When Mg on Hf's site next to Sr on Hf's site in HfZrO4 (Pc) (an ordered alloy) is calculated with hybrid DFT (HSE06) (remark: the host may rearrange around Mg_Hf–Sr_Hf(+1)), the trap level E_t − E_v (+/0) is 0.79 eV and the trap depth E_c − E_t (+/0) is 4.79 eV.